Simulation summary

dissociation of adsorbed HI into adsorbed H and I on Mo(321) by harmonic transition-state theory on r²SCAN+rVV10//rev-vdW-DF2 (remark: the same calculation in rev-vdW-DF2 missed its lab check on barriers; the saddle is mainly another motion than the bond's breaking) -> log10 of the rate constant of the forward reaction in s⁻¹ at 200 °C 11.2, log10 of the rate constant of the forward reaction in s⁻¹ at 300 °C 11.4, log10 of the rate constant of the forward reaction in s⁻¹ at 400 °C 11.5, log10 of the site-normalized backward rate constant in s⁻¹ at unit coverages, 300 °C -12.3, log10 of the probability of reaction per surface impingement from the gas at 300 °C 0.0
reaction Ru(dmbd)(CO)2* → Ru(CO)2* + dmbd* on Ru(0001), dmbd: 2,3-dimethylbutadiene by harmonic transition-state theory on optB88-vdW//rev-vdW-DF2 (remark: the same calculation in rev-vdW-DF2 missed its lab check on barriers; an earlier saddle may be higher; only an estimate, as no saddle converged) -> log10 of the rate constant of the forward reaction in s⁻¹ at 200 °C 2.8, log10 of the rate constant of the forward reaction in s⁻¹ at 300 °C 4.9, log10 of the rate constant of the forward reaction in s⁻¹ at 400 °C 6.3, log10 of the site-normalized backward rate constant in s⁻¹ at unit coverages, 300 °C 4.1
the reaction Mo(NH)F4* → Mo(HF)NF3* on Mo/N-terminated β-Mo2N(001) by harmonic transition-state theory on r²SCAN+rVV10//rev-vdW-DF2 (remark: the same calculation in rev-vdW-DF2 missed its lab check on barriers) -> log10 of the rate constant of the forward reaction in s⁻¹ at 200 °C 1.2, log10 of the rate constant of the forward reaction in s⁻¹ at 300 °C 3.3, log10 of the rate constant of the forward reaction in s⁻¹ at 400 °C 4.8, log10(k_rev/s⁻¹) at 300 °C 12.4
*CH3CHCH → *CH3CCH + *H on Al3Ti(110) (Al-terminated) by harmonic transition-state theory on optB88-vdW//rev-vdW-DF2 (remark: the same calculation in rev-vdW-DF2 missed its lab check on barriers) -> log10 of the rate constant of the forward reaction in s⁻¹ at 200 °C 6.6, log10 of the rate constant of the forward reaction in s⁻¹ at 300 °C 7.6, log10 of the rate constant of the forward reaction in s⁻¹ at 400 °C 8.4, log10 of the site-normalized backward rate constant in s⁻¹ at unit coverages, 300 °C 7.2
the reaction Rh(acac)3* → Rh(CH3C(O)CHC(CH2)O)(acac)2* + H* on Rh(111) precovered with 10.2 Si per nm², 1.57 nm² cell, acac: acetylacetonate by harmonic transition-state theory on r²SCAN+rVV10//rev-vdW-DF2 (remark: the same calculation in rev-vdW-DF2 missed its lab check on clean surfaces' barriers; the barrier may be too high, as the path starts above the reactants' lowest state; the surface itself rearranges; the slab's lower magnetic state isn't used; may be too fast, as any rise to the separated fragments isn't counted) -> log10 of the rate constant of the forward reaction in s⁻¹ at 200 °C 4.7, log10 of the rate constant of the forward reaction in s⁻¹ at 300 °C 5.9, log10 of the rate constant of the forward reaction in s⁻¹ at 400 °C 6.8, log10 of the probability of reaction per surface impingement from the gas at 300 °C 0.0
the reaction IrF6* + BH2* → IrF5* + BH2F* on Ir(211) by harmonic transition-state theory on RPBE//rev-vdW-DF2 (remark: DFT didn't follow the whole path; further bonds break past the saddle) -> log10(kf/s⁻¹) at 200 °C, per site at unit coverages 7.6, log10(kf/s⁻¹) at 300 °C, per site at unit coverages 8.6, log10(kf/s⁻¹) at 400 °C, per site at unit coverages 9.2
reaction Ta(N(CH3)2)* → Ta(CH3NCH2)* + H* on Si-terminated TaSi2(10-12) by harmonic transition-state theory on r²SCAN+rVV10//rev-vdW-DF2 (remark: the same calculation in rev-vdW-DF2 missed its lab check on barriers; the barrier may be too low, as DFT didn't follow the whole path) -> log10 of the rate constant of the forward reaction in s⁻¹ at 200 °C 2.0, log10 of the rate constant of the forward reaction in s⁻¹ at 300 °C 3.8, log10 of the rate constant of the forward reaction in s⁻¹ at 400 °C 5.1, log10 of the site-normalized backward rate constant in s⁻¹ at unit coverages, 300 °C 4.8
surface reaction CH3NH2_ads → CH3NH_ads + H_ads on single-crystal Co(0001) by harmonic transition-state theory on rev-vdW-DF2 (remark: this method missed its lab check on barriers) -> log10 of the rate constant of the forward reaction in s⁻¹ at 200 °C 3.0, log10 of the rate constant of the forward reaction in s⁻¹ at 300 °C 4.7, log10 of the rate constant of the forward reaction in s⁻¹ at 400 °C 6.0, log10 of the site-normalized backward rate constant in s⁻¹ at unit coverages, 300 °C 3.4, log10 of the probability of reaction per surface impingement from the gas at 300 °C -3.1
CH3N* decomposition to CH3* + N* on the mixed N–Ti termination of TiN(100) by harmonic transition-state theory on optB88-vdW//rev-vdW-DF2 (remark: the same calculation in rev-vdW-DF2 missed its lab check on barriers) -> log10 of the rate constant of the forward reaction in s⁻¹ at 200 °C -15.5, log10 of the rate constant of the forward reaction in s⁻¹ at 300 °C -10.7, log10 of the rate constant of the forward reaction in s⁻¹ at 400 °C -7.3, log10 of the site-normalized backward rate constant in s⁻¹ at unit coverages, 300 °C -0.4
formation of Al(CH3CH(CH2)CH3)* and Cl* from Al(CH3CH(CH2)CH3)Cl* on the IrAl(110) surface terminated by aluminum and iridium by harmonic transition-state theory on rev-vdW-DF2 (remark: this method missed its lab check on barriers) -> log10 of the rate constant of the forward reaction in s⁻¹ at 200 °C 9.9, log10 of the rate constant of the forward reaction in s⁻¹ at 300 °C 10.4, log10 of the rate constant of the forward reaction in s⁻¹ at 400 °C 10.7, log10 of the site-normalized backward rate constant in s⁻¹ at unit coverages, 300 °C 11.5
surface reaction CHCHCCHCH_ads → CHCHCCHC_ads + H_ads on single-crystal Ni(111) by harmonic transition-state theory on r²SCAN+rVV10//rev-vdW-DF2 (remark: the same calculation in rev-vdW-DF2 missed its lab check on barriers) -> log10 of the rate constant of the forward reaction in s⁻¹ at 200 °C 6.3, log10 of the rate constant of the forward reaction in s⁻¹ at 300 °C 7.5, log10 of the rate constant of the forward reaction in s⁻¹ at 400 °C 8.4, log10 of the site-normalized backward rate constant in s⁻¹ at unit coverages, 300 °C 8.1
surface reaction NH3_ads → NH2_ads + H_ads on CoSi(100), Co/Si termination by harmonic transition-state theory on RPBE//rev-vdW-DF2 -> log10 of the rate constant of the forward reaction in s⁻¹ at 200 °C 0.0, log10 of the rate constant of the forward reaction in s⁻¹ at 300 °C 2.2, log10 of the rate constant of the forward reaction in s⁻¹ at 400 °C 3.7, log10 of the site-normalized backward rate constant in s⁻¹ at unit coverages, 300 °C 2.8, log10 of the probability of reaction per surface impingement from the gas at 300 °C -7.7
splitting of molecularly adsorbed N2 into 2 N adatoms on the Si-terminated IrSi(011) facet (axes ordered b < a < c) by harmonic transition-state theory on r²SCAN+rVV10//rev-vdW-DF2 (remark: the same calculation in rev-vdW-DF2 missed its lab check on barriers; a much lower path may exist) -> log10 of the rate constant of the forward reaction in s⁻¹ at 200 °C -22.5, log10 of the rate constant of the forward reaction in s⁻¹ at 300 °C -17.0, log10 of the rate constant of the forward reaction in s⁻¹ at 400 °C -13.1, log10 of the site-normalized backward rate constant in s⁻¹ at unit coverages, 300 °C 1.0, log10 of the probability of reaction per surface impingement from the gas at 300 °C -28.9
scission of CH3N* into CH3* and N* on the (011) face of PtSi terminated by Si (axes b < a < c) by harmonic transition-state theory on rev-vdW-DF2 (remark: this method missed its lab check on barriers; the surface itself rearranges) -> log10 of the rate constant of the forward reaction in s⁻¹ at 200 °C -11.9, log10 of the rate constant of the forward reaction in s⁻¹ at 300 °C -7.6, log10 of the rate constant of the forward reaction in s⁻¹ at 400 °C -4.5, log10 of the site-normalized backward rate constant in s⁻¹ at unit coverages, 300 °C -8.4
hydrogen loss from adsorbed SiH2 (SiH2* → SiH* + H*) on the Mo/Si-terminated (110) slab of tetragonal MoSi2 by harmonic transition-state theory on r²SCAN+rVV10//rev-vdW-DF2 (remark: the same calculation in rev-vdW-DF2 missed its lab check on barriers; only an estimate, as no saddle converged) -> log10 of the rate constant of the forward reaction in s⁻¹ at 200 °C 12.1, log10 of the rate constant of the forward reaction in s⁻¹ at 300 °C 12.3, log10 of the rate constant of the forward reaction in s⁻¹ at 400 °C 12.4, log10 of the site-normalized backward rate constant in s⁻¹ at unit coverages, 300 °C 12.3
the reaction Al(CH3CH(CH2)CH3)(Me-amd)* → Al(Me-amd)* + CH3CH(CH2)CH3* on Al/Sc-terminated Al3Sc(111), Me-amd: N,N'-dimethylacetamidinate by harmonic transition-state theory on rev-vdW-DF2 (remark: this method missed its lab check on barriers) -> log10 of the rate constant of the forward reaction in s⁻¹ at 200 °C 1.5, log10 of the rate constant of the forward reaction in s⁻¹ at 300 °C 3.8, log10 of the rate constant of the forward reaction in s⁻¹ at 400 °C 5.4, log10 of the site-normalized backward rate constant in s⁻¹ at unit coverages, 300 °C 8.7
reaction SiN(CH3)2* → N(CH3)2* + Si* on Si-terminated MnP-type RhSi(011) (axes b < a < c) by harmonic transition-state theory on RPBE//rev-vdW-DF2 -> log10 of the rate constant of the forward reaction in s⁻¹ at 200 °C 13.0, log10 of the rate constant of the forward reaction in s⁻¹ at 300 °C 13.1, log10 of the rate constant of the forward reaction in s⁻¹ at 400 °C 13.1, log10 of the site-normalized backward rate constant in s⁻¹ at unit coverages, 300 °C 8.2
dissociation step *CCC → *C2 + *C on the Si-terminated (110) facet of Mo3Si by harmonic transition-state theory on optB88-vdW//rev-vdW-DF2 (remark: the same calculation in rev-vdW-DF2 missed its lab check on barriers) -> log10 of the rate constant of the forward reaction in s⁻¹ at 200 °C 0.3, log10 of the rate constant of the forward reaction in s⁻¹ at 300 °C 2.6, log10 of the rate constant of the forward reaction in s⁻¹ at 400 °C 4.2, log10 of the site-normalized backward rate constant in s⁻¹ at unit coverages, 300 °C 5.0
RuH(PF3)2* dissociation to RuH(PF3)* + PF3* on RuAl(100)-Al by harmonic transition-state theory on RPBE//rev-vdW-DF2 (remark: only an estimate, as no saddle converged) -> log10 of the rate constant of the forward reaction in s⁻¹ at 200 °C -7.2, log10 of the rate constant of the forward reaction in s⁻¹ at 300 °C -3.5, log10 of the rate constant of the forward reaction in s⁻¹ at 400 °C -0.9
the reaction iPr-amd* → CH3CH(CH2)NC(CH3)NCH(CH3)CH3* + H* on Al-terminated θ-CuAl2(001), iPr-amd: N,N'-diisopropylacetamidinate by harmonic transition-state theory on rev-vdW-DF2 (remark: this method missed its lab check on barriers) -> log10 of the rate constant of the forward reaction in s⁻¹ at 200 °C -0.7, log10 of the rate constant of the forward reaction in s⁻¹ at 300 °C 1.6, log10 of the rate constant of the forward reaction in s⁻¹ at 400 °C 3.2, log10 of the site-normalized backward rate constant in s⁻¹ at unit coverages, 300 °C 2.8
reaction Al(dmap)(CH3)2* → Al(dmap)(CH3)* + CH3* on Al/Ni-terminated NiAl(110), dmap: 1-dimethylamino-2-propoxide by harmonic transition-state theory on rev-vdW-DF2 (remark: this method missed its lab check on barriers) -> log10 of the rate constant of the forward reaction in s⁻¹ at 200 °C 7.3, log10 of the rate constant of the forward reaction in s⁻¹ at 300 °C 8.1, log10 of the rate constant of the forward reaction in s⁻¹ at 400 °C 8.6, log10 of the site-normalized backward rate constant in s⁻¹ at unit coverages, 300 °C 7.7, log10 of the probability of reaction per surface impingement from the gas at 300 °C 0.0
*NbH3 → *NbH2 + *H on NbSi2(10-12) (Si-terminated) by harmonic transition-state theory on optB88-vdW//rev-vdW-DF2 (remark: the same calculation in rev-vdW-DF2 missed its lab check on barriers; the surface itself rearranges; no saddle, and the path may rise further) -> log10 of the rate constant of the forward reaction in s⁻¹ at 200 °C 12.3, log10 of the rate constant of the forward reaction in s⁻¹ at 300 °C 12.4, log10 of the rate constant of the forward reaction in s⁻¹ at 400 °C 12.5, log10 of the site-normalized backward rate constant in s⁻¹ at unit coverages, 300 °C 9.4
reaction Ti(CH3CH(CH2)O)(CH3CH(CH3)O)* → Ti(CH3CH(CH3)O)* + CH3CH(CH2)O* on Si/Ti-terminated C54-TiSi2(131) (axes a < b < c) by harmonic transition-state theory on rev-vdW-DF2 (remark: this method missed its lab check on barriers; the barrier may be too low, as DFT didn't follow the whole path) -> log10 of the rate constant of the forward reaction in s⁻¹ at 200 °C -4.2, log10 of the rate constant of the forward reaction in s⁻¹ at 300 °C -1.2, log10 of the rate constant of the forward reaction in s⁻¹ at 400 °C 0.9, log10 of the site-normalized backward rate constant in s⁻¹ at unit coverages, 300 °C 6.2
the reaction C2H6* → C2H5* + H* on Al/Rh-terminated RhAl(110) by harmonic transition-state theory on RPBE//rev-vdW-DF2 (remark: the reactant is unbound in this method, so this means little) -> log10 of the rate constant of the forward reaction in s⁻¹ at 200 °C 2.2, log10 of the rate constant of the forward reaction in s⁻¹ at 300 °C 3.9, log10 of the rate constant of the forward reaction in s⁻¹ at 400 °C 5.1